Simulation summary

Compound	Space group	Case	Theory	Result
ordered In<sub>0.4</sub>Al<sub>0.4</sub>Ga<sub>0.2</sub>Sb<sub>0.8</sub>As<sub>0.2</sub>	Imm2, No. 44	-	BEEF-vdW	atomic volume 31.8 Å^3/atom
KNa<sub>2</sub>Au<sub>3</sub>SbAs	R3m, No. 160	-	PBEsol	atomic volume 24.5 Å^3/atom
ordered Sr<sub>1.5</sub>Ca<sub>0.5</sub>NCl	R-3m, No. 166	-	PBEsol	lowest zone-center optical phonon frequency (negative if imaginary) 75.40 cm^-1; mean electronic dielectric constant ε<sub>∞</sub> 5.057; n<sub>avg</sub> (long-wavelength limit, mean over directions) 2.249
SrTiGe	P4/nmm, No. 129	at the lattice parameters of SrMnGe	PBEsol+DMFT	largest persistent d-electron local moment in the paramagnet 0.492 Bohr magnetons; maximum equal-time d-shell moment 1.702 Bohr magnetons; quasiparticle mass renormalization 1.367